Calculated properties

amorphous InGaZnO4, O atom (neighbours Ga at 1.87 Å (which has 4 O), Ga at 1.92 Å (3 O), In at 2.32 Å (6 O); 2.63 Å from the defect) at interstitial H (charge -1; as H on metal; nearest metals Ga at 1.6 Å, Zn at 2.0 Å, Ga at 2.8 Å, In at 3.0 Å and Ga at 3.3 Å) by HSE06 on r²SCAN geometries (remark: such values missed their lab check; a learned potential made the glass; usually not the lowest form at this charge; includes a lasting rearrangement of the glass) -> ¹⁷O C_Q 5.33 MHz, η_Q 0.44
SiO2(101) (α-cristobalite) with a surface hydroxyl density of 4.9 nm⁻² in the form of single silanols, etch step (*O)2(*S)SiF + H(g) → (*O)(*S)SiF• + *OH (H• breaking the Si-O back bond, from the O side; S in place of one of the site's O neighbours), 1.63 nm^2 surface supercell by rev-vdW-DF2//r²SCAN+rVV10 (remark: r2SCAN+rVV10 missed its lab check on barriers; a lower path may exist; semilocal DFT tends to lower or remove radicals' barriers) -> activation energy from the adsorbed state 1.20 eV, TS energy relative to separated reactants 1.12 eV, E_b,rev 0.60 eV, overall barrier height, max(E_j − E_i) for state j after state i 1.20 eV